When a Pd_Al center in magnesium aluminate spinel is calculated with r2SCAN with HSE06 band edges, the zero-phonon transition energy for hole capture by the q = -1 defect is 3.97 eV, the structural relaxation energy after a defect of charge -1 captures a hole is 1.25 eV, the mean energy of the phonons coupled to hole capture by a centre of charge -1 is 63 meV, the lower bound on the HR factor for hole capture at charge -1 is 19.9, the classical barrier for nonradiative hole capture in charge state -1 is 1.47 eV and the photoluminescence linewidth at 300 K for recombination of a valence-band hole with the defect in charge state -1 is 0.72 eV.
When a Hf_Zn center in cubic Zn4SeS3 (space group #215) (atomically ordered alloy) is calculated with r2SCAN with HSE06 band edges, the zero-phonon transition energy for hole capture by the q = +1 defect is 2.04 eV, the structural relaxation energy after a defect of charge +1 captures a hole is 0.29 eV, the mean energy of the phonons coupled to hole capture by a centre of charge +1 is 32 meV, the lower bound on the HR factor for hole capture at charge +1 is 9.1, the classical barrier for nonradiative hole capture in charge state +1 is 2.63 eV and the photoluminescence linewidth at 300 K for recombination of a valence-band hole with the defect in charge state +1 is 0.31 eV.
When Er on C's site in Si2CN4 (space group Aea2) is calculated with r2SCAN with HSE06 band edges (remark: the carriers may be the host's own; this method missed its lab check on levels), the ZPL (e⁻ capture at q = 0) is 2.94 eV, the Franck–Condon shift for electron capture at charge 0 is 1.23 eV and the FWHM at 300 K of the luminescence from electron capture by a centre of charge 0 is 0.71 eV.
We ran DD-RSH-CAM on an Y_Ba center in rhombohedral barium titanate (remark: not converged with the cell's size; this method missed its lab check on levels) and found that its zero-phonon transition energy for hole capture by the q = 0 defect is 3.89 eV, its structural relaxation energy after a defect of charge 0 captures a hole is 1.12 eV, its mean energy of the phonons coupled to hole capture by a centre of charge 0 is 81 meV, its lower bound on the HR factor for hole capture at charge 0 is 13.9, its classical barrier for nonradiative hole capture in charge state 0 is 1.72 eV and its E_em (radiative h⁺ capture, initial charge 0) is 2.77 eV.
When a Re_Mg center in cubic MgZn7Se8 (space group #216) (atomically ordered alloy) is calculated with HSE06 hybrid DFT, the ZPL (e⁻ capture at q = +2) is 1.91 eV, the Franck–Condon shift for electron capture at charge +2 is 0.24 eV, the mean energy of the phonons coupled to electron capture by a center of charge +2 is 26 meV, the lower bound on the Huang–Rhys factor S for electron capture in charge state +2 is 9.3, the classical barrier for nonradiative electron capture in the +2 charge state is 2.89 eV and the PL peak position for radiative electron capture by the +2 charge state is 1.67 eV.
When a Rh_Zr center in HZO (space group #4) (atomically ordered alloy) is calculated with DD-RSH-CAM, the zero-phonon transition energy for hole capture by the q = -2 defect is 4.09 eV, the structural relaxation energy after a defect of charge -2 captures a hole is 1.58 eV, the mean energy of the phonons coupled to hole capture by a centre of charge -2 is 54 meV, the lower bound on the HR factor for hole capture at charge -2 is 29.6, the classical barrier for nonradiative hole capture in charge state -2 is 0.99 eV and the E_em (radiative h⁺ capture, initial charge -2) is 2.50 eV.
We ran r2SCAN+rVV10 with HSE06 band edges on an Au_Mo center in 2H-molybdenum diselenide and found that its zero-phonon transition energy for hole capture by the q = -1 defect is 0.73 eV, its structural relaxation energy after a defect of charge -1 captures a hole is 0.07 eV and its photoluminescence linewidth at 300 K for recombination of a valence-band hole with the defect in charge state -1 is 0.14 eV.
We ran HSE06 hybrid DFT on Rh on Al's site in In3AlAs4 (space group P-43m) (an ordered alloy) and found that its ZPL (e⁻ capture at q = +1) is 0.60 eV, its Franck–Condon shift for electron capture at charge +1 is 0.15 eV, its mean energy of the phonons coupled to electron capture by a center of charge +1 is 21 meV, its lower bound on the Huang–Rhys factor S for electron capture in charge state +1 is 7.0, its classical barrier for nonradiative electron capture in the +1 charge state is 0.35 eV and its PL peak position for radiative electron capture by the +1 charge state is 0.45 eV.
We ran HSE06 hybrid DFT on a Nb_Sb center in stibnite antimony trisulfide (space group #62) (substitutional on Wyckoff letter c (multiplicity 4), sulfur coordination number 5, mean neighbour distance 2.70 Å) and found that its zero-phonon transition energy for hole capture by the q = +1 defect is 0.99 eV, its structural relaxation energy after a defect of charge +1 captures a hole is 0.37 eV, its mean energy of the phonons coupled to hole capture by a centre of charge +1 is 29 meV, its lower bound on the HR factor for hole capture at charge +1 is 13.0, its classical barrier for nonradiative hole capture in charge state +1 is 0.26 eV and its E_em (radiative h⁺ capture, initial charge +1) is 0.62 eV.
We ran DD-RSH-CAM on a K_i center in zinc-blende ZnS (space group #216) (remark: a lower state may be missing; this method missed its lab check on levels) and found that its zero-phonon transition energy for hole capture by the q = 0 defect is 3.63 eV, its structural relaxation energy after a defect of charge 0 captures a hole is 0.90 eV, its mean energy of the phonons coupled to hole capture by a centre of charge 0 is 24 meV, its classical barrier for nonradiative hole capture in charge state 0 is 2.08 eV, its E_em (radiative h⁺ capture, initial charge 0) is 2.73 eV and its photoluminescence linewidth at 300 K for recombination of a valence-band hole with the defect in charge state 0 is 0.52 eV.
When a Ta_Al center in cubic InAl3P4 (space group #215) (atomically ordered alloy) is calculated with HSE06 hybrid DFT, the zero-phonon transition energy for hole capture by the q = 0 defect is 1.33 eV, the structural relaxation energy after a defect of charge 0 captures a hole is 0.13 eV, the E_em (radiative h⁺ capture, initial charge 0) is 1.19 eV and the photoluminescence linewidth at 300 K for recombination of a valence-band hole with the defect in charge state 0 is 0.20 eV.
We ran DD-RSH-CAM on a N_i center in cubic InAl3As4 (space group #215) (atomically ordered alloy) (remark: a lower state may be missing; this method missed its lab check on levels) and found that its ZPL (e⁻ capture at q = 0) is 1.19 eV, its Franck–Condon shift for electron capture at charge 0 is 0.48 eV, its mean energy of the phonons coupled to electron capture by a center of charge 0 is 38 meV, its lower bound on the Huang–Rhys factor S for electron capture in charge state 0 is 12.5, its classical barrier for nonradiative electron capture in the 0 charge state is 0.27 eV and its PL peak position for radiative electron capture by the 0 charge state is 0.72 eV.
When a Ca_B center in cubic boron arsenide is calculated with r2SCAN with HSE06 band edges (remark: this method missed its lab check on levels), the ZPL (e⁻ capture at q = 0) is 1.01 eV, the Franck–Condon shift for electron capture at charge 0 is 0.25 eV, the mean energy of the phonons coupled to electron capture by a center of charge 0 is 33 meV, the classical barrier for nonradiative electron capture in the 0 charge state is 0.59 eV and the FWHM at 300 K of the luminescence from electron capture by a centre of charge 0 is 0.28 eV.
We ran HSE06 hybrid DFT on W on Mg's site in Mg3CdTe4 (space group P-43m) (an ordered alloy) and found that its zero-phonon transition energy for hole capture by the q = 0 defect is 1.56 eV, its structural relaxation energy after a defect of charge 0 captures a hole is 0.29 eV, its mean energy of the phonons coupled to hole capture by a centre of charge 0 is 21 meV, its lower bound on the HR factor for hole capture at charge 0 is 13.5, its classical barrier for nonradiative hole capture in charge state 0 is 1.41 eV and its E_em (radiative h⁺ capture, initial charge 0) is 1.27 eV.
We ran r2SCAN with HSE06 band edges on a Pd_Pb center in macedonite (lead titanate) and found that its zero-phonon transition energy for hole capture by the q = -2 defect is 2.20 eV, its structural relaxation energy after a defect of charge -2 captures a hole is 1.26 eV and its photoluminescence linewidth at 300 K for recombination of a valence-band hole with the defect in charge state -2 is 0.65 eV.
When a Fe_Ti center in rutile (titanium dioxide) is calculated with DD-RSH-CAM (remark: this method missed its lab check on levels), the zero-phonon transition energy for hole capture by the q = -2 defect is 3.44 eV, the structural relaxation energy after a defect of charge -2 captures a hole is 0.96 eV, the mean energy of the phonons coupled to hole capture by a centre of charge -2 is 80 meV, the lower bound on the HR factor for hole capture at charge -2 is 12.0, the classical barrier for nonradiative hole capture in charge state -2 is 1.62 eV and the E_em (radiative h⁺ capture, initial charge -2) is 2.49 eV.
When a P_i center in cubic MgZn3Se4 (space group #215) (atomically ordered alloy) is calculated with DD-RSH-CAM (remark: a lower state may be missing; a charge may not be stable; this method missed its lab check on levels), the zero-phonon transition energy for hole capture by the q = 0 defect is 1.98 eV and the structural relaxation energy after a defect of charge 0 captures a hole is 1.45 eV.
When Ti on Al's site in Ga3AlP4 (space group P-43m) (an ordered alloy) is calculated with HSE06 hybrid DFT (remark: this method missed its lab check on levels), the ZPL (e⁻ capture at q = +1) is 1.57 eV, the Franck–Condon shift for electron capture at charge +1 is 0.15 eV, the mean energy of the phonons coupled to electron capture by a center of charge +1 is 40 meV, the lower bound on the Huang–Rhys factor S for electron capture in charge state +1 is 3.9, the classical barrier for nonradiative electron capture in the +1 charge state is 3.26 eV and the PL peak position for radiative electron capture by the +1 charge state is 1.42 eV.
We ran r2SCAN with HSE06 band edges on a Mn_B center in c-boron nitride (remark: this method missed its lab check on levels) and found that its ZPL (e⁻ capture at q = +1) is 3.50 eV, its Franck–Condon shift for electron capture at charge +1 is 0.41 eV, its mean energy of the phonons coupled to electron capture by a center of charge +1 is 131 meV, its lower bound on the Huang–Rhys factor S for electron capture in charge state +1 is 3.1, its classical barrier for nonradiative electron capture in the +1 charge state is 5.90 eV and its FWHM at 300 K of the luminescence from electron capture by a centre of charge +1 is 0.55 eV.
When a Ru_i center in tetragonal Al2SbAs (space group #115) (atomically ordered alloy) is calculated with HSE06 hybrid DFT (remark: a lower state may be missing; this method missed its lab check on levels), the zero-phonon transition energy for hole capture by the q = 0 defect is 0.77 eV, the structural relaxation energy after a defect of charge 0 captures a hole is 0.16 eV, the mean energy of the phonons coupled to hole capture by a centre of charge 0 is 26 meV, the lower bound on the HR factor for hole capture at charge 0 is 6.2, the classical barrier for nonradiative hole capture in charge state 0 is 0.57 eV and the E_em (radiative h⁺ capture, initial charge 0) is 0.60 eV.
When a Si_P center in tetragonal InAlP2 (space group #115) is calculated with HSE06 hybrid DFT (remark: not checked against measurements), the ZPL (e⁻ capture at q = 0) is 1.64 eV, the Franck–Condon shift for electron capture at charge 0 is 0.29 eV, the mean energy of the phonons coupled to electron capture by a center of charge 0 is 33 meV, the lower bound on the Huang–Rhys factor S for electron capture in charge state 0 is 8.7, the classical barrier for nonradiative electron capture in the 0 charge state is 1.58 eV and the PL peak position for radiative electron capture by the 0 charge state is 1.35 eV.
When K on Ga's site in Ga7AlAs8 (space group F-43m) (an ordered alloy, on the 24g site with 4 As neighbours at a mean 2.46 Å) is calculated with r2SCAN with HSE06 band edges, the zero-phonon transition energy for hole capture by the q = -2 defect is 0.87 eV.
We ran r2SCAN with HSE06 band edges on a Pd_i center in orthorhombic strontium bismuth tantalate (space group #36) (remark: a lower state may be missing; a charge may not be stable) and found that its zero-phonon transition energy for hole capture by the q = +1 defect is 2.44 eV, its structural relaxation energy after a defect of charge +1 captures a hole is 1.17 eV, its mean energy of the phonons coupled to hole capture by a centre of charge +1 is 44 meV, its lower bound on the HR factor for hole capture at charge +1 is 26.3, its classical barrier for nonradiative hole capture in charge state +1 is 0.35 eV and its photoluminescence linewidth at 300 K for recombination of a valence-band hole with the defect in charge state +1 is 0.64 eV.
When a Co_i center in rhombohedral indium gallium zinc oxide (space group #160) is calculated with HSE06 hybrid DFT (remark: a lower state may be missing; this method missed its lab check on levels), the zero-phonon transition energy for hole capture by the q = +1 defect is 2.88 eV, the structural relaxation energy after a defect of charge +1 captures a hole is 1.04 eV, the mean energy of the phonons coupled to hole capture by a centre of charge +1 is 58 meV, the lower bound on the HR factor for hole capture at charge +1 is 17.9, the classical barrier for nonradiative hole capture in charge state +1 is 0.81 eV and the E_em (radiative h⁺ capture, initial charge +1) is 1.84 eV.
We ran DD-RSH-CAM on an Ir_Y center in YAG (YAG) and found that its ZPL (e⁻ capture at q = +1) is 4.40 eV, its Franck–Condon shift for electron capture at charge +1 is 1.80 eV, its mean energy of the phonons coupled to electron capture by a center of charge +1 is 73 meV, its classical barrier for nonradiative electron capture in the +1 charge state is 0.94 eV, its PL peak position for radiative electron capture by the +1 charge state is 2.60 eV and its FWHM at 300 K of the luminescence from electron capture by a centre of charge +1 is 0.91 eV.
We ran r2SCAN with HSE06 band edges on a Ru_Ge center in rutile germanium dioxide and found that its ZPL (e⁻ capture at q = +1) is 2.47 eV, its Franck–Condon shift for electron capture at charge +1 is 0.63 eV, its mean energy of the phonons coupled to electron capture by a center of charge +1 is 81 meV, its lower bound on the Huang–Rhys factor S for electron capture in charge state +1 is 7.8, its classical barrier for nonradiative electron capture in the +1 charge state is 1.35 eV and its FWHM at 300 K of the luminescence from electron capture by a centre of charge +1 is 0.56 eV.
When a Pb_Mo center in 2H-molybdenum ditelluride (space group #194) is calculated with r2SCAN+rVV10 with HSE06 band edges, the zero-phonon transition energy for hole capture by the q = -1 defect is 0.77 eV, the structural relaxation energy after a defect of charge -1 captures a hole is 0.04 eV and the photoluminescence linewidth at 300 K for recombination of a valence-band hole with the defect in charge state -1 is 0.10 eV.
When a Br_F center in sellaite (magnesium fluoride) is calculated with HSE06 hybrid DFT, the ZPL (e⁻ capture at q = +1) is 7.15 eV, the Franck–Condon shift for electron capture at charge +1 is 1.46 eV, the mean energy of the phonons coupled to electron capture by a center of charge +1 is 57 meV, the lower bound on the Huang–Rhys factor S for electron capture in charge state +1 is 25.6, the classical barrier for nonradiative electron capture in the +1 charge state is 5.54 eV and the PL peak position for radiative electron capture by the +1 charge state is 5.69 eV.
When B on Sn's site in Zn2SnO4 (space group P4122) is calculated with r2SCAN with HSE06 band edges + a polaron self-interaction correction (remark: this method missed its lab check on levels), the ZPL (e⁻ capture at q = 0) is 1.82 eV, the Franck–Condon shift for electron capture at charge 0 is 0.85 eV, the mean energy of the phonons coupled to electron capture by a center of charge 0 is 52 meV, the lower bound on the Huang–Rhys factor S for electron capture in charge state 0 is 16.4, the classical barrier for nonradiative electron capture in the 0 charge state is 0.27 eV and the FWHM at 300 K of the luminescence from electron capture by a centre of charge 0 is 0.57 eV.
We ran r2SCAN with HSE06 band edges on a Fe_i center in cubic GaAl3P4 (space group #215) (atomically ordered alloy) (remark: a lower state may be missing) and found that its zero-phonon transition energy for hole capture by the q = 0 defect is 1.59 eV, its structural relaxation energy after a defect of charge 0 captures a hole is 0.37 eV and its photoluminescence linewidth at 300 K for recombination of a valence-band hole with the defect in charge state 0 is 0.34 eV.
We ran DD-RSH-CAM on interstitial Pt in cubic SrTiO3 (space group Pm-3m) (remark: a lower state may be missing; a charge may not be stable; this method missed its lab check on levels) and found that its ZPL (e⁻ capture at q = +3) is 3.38 eV, its Franck–Condon shift for electron capture at charge +3 is 1.10 eV, its mean energy of the phonons coupled to electron capture by a center of charge +3 is 80 meV, its lower bound on the Huang–Rhys factor S for electron capture in charge state +3 is 13.8, its classical barrier for nonradiative electron capture in the +3 charge state is 1.19 eV and its PL peak position for radiative electron capture by the +3 charge state is 2.29 eV.
We ran r2SCAN with HSE06 band edges on a B_O center in zircon-type ZrSiO4 and found that its zero-phonon transition energy for hole capture by the q = +2 defect is 3.54 eV, its structural relaxation energy after a defect of charge +2 captures a hole is 1.75 eV, its mean energy of the phonons coupled to hole capture by a centre of charge +2 is 76 meV, its lower bound on the HR factor for hole capture at charge +2 is 23.2, its classical barrier for nonradiative hole capture in charge state +2 is 0.45 eV and its photoluminescence linewidth at 300 K for recombination of a valence-band hole with the defect in charge state +2 is 0.90 eV.